Within detailed balance with unit sticking on r2SCAN+rVV10//rev-vdW-DF2, AlCp adsorbed on Al-terminated D023-ZrAl3(110) (remark: the same calculation in rev-vdW-DF2 missed its lab check on binding energies) is found to have a log10 of the desorption rate constant in s⁻¹ (200 °C) of -5.6, a log10 of the desorption rate constant in s⁻¹ (300 °C) of -1.9 and a log10 of the desorption rate constant in s⁻¹ (400 °C) of 0.7. Within detailed balance with unit sticking on r2SCAN+rVV10//rev-vdW-DF2, the N2H4 adsorbate on Ir(100) (remark: the same calculation in rev-vdW-DF2 missed its lab check on binding energies) is found to have a log10 of the desorption rate constant in s⁻¹ (200 °C) of -5.4, a log10 of the desorption rate constant in s⁻¹ (300 °C) of -1.4 and a log10 of the desorption rate constant in s⁻¹ (400 °C) of 1.3. CH3CHCH2 adsorbed on Al-terminated NiAl(100) was studied in detailed balance with unit sticking on r2SCAN+rVV10//rev-vdW-DF2 (remark: the same calculation in rev-vdW-DF2 missed its lab check on binding energies), where its log10 of the desorption rate constant in s⁻¹ (200 °C) equals -1.4, its log10 of the desorption rate constant in s⁻¹ (300 °C) equals 1.9 and its log10 of the desorption rate constant in s⁻¹ (400 °C) equals 4.1. Al(C2H5)2Cp adsorbed on Al/Ru-terminated RuAl(110) was studied in detailed balance with unit sticking on optB88-vdW//rev-vdW-DF2 (remark: the same calculation in rev-vdW-DF2 missed its lab check on binding energies; an adsorbate's ring lies on the surface, and has nearly left its metal), where its log10 of the desorption rate constant in s⁻¹ (200 °C) equals -11.4, its log10 of the desorption rate constant in s⁻¹ (300 °C) equals -5.7 and its log10 of the desorption rate constant in s⁻¹ (400 °C) equals -1.7. Within detailed balance with unit sticking on optB88-vdW//rev-vdW-DF2, the CH2F2 adsorbate on Rh(100) (remark: the same calculation in rev-vdW-DF2 missed its lab check on binding energies) is found to have a log10 of the desorption rate constant in s⁻¹ (200 °C) of 12.2, a log10 of the desorption rate constant in s⁻¹ (300 °C) of 12.5 and a log10 of the desorption rate constant in s⁻¹ (400 °C) of 12.7. Si-terminated Mo5Si3(110) slab with adsorbed cyclo[CH(SiI3)CHCHCHCH] was studied in detailed balance with unit sticking on r2SCAN+rVV10//rev-vdW-DF2 (remark: the same calculation in rev-vdW-DF2 missed its lab check on binding energies; some starts fell apart, so it may be short-lived), where its log10 of the desorption rate constant in s⁻¹ (200 °C) equals -0.7, its log10 of the desorption rate constant in s⁻¹ (300 °C) equals 2.9 and its log10 of the desorption rate constant in s⁻¹ (400 °C) equals 5.5.